Computed values

| crystal | symmetry | method | centre of the filled V d states [eV] |
|---|---|---|---|
| hexagonal V12Al3C8 | P6_3/mcm | r²SCAN | -2.98 |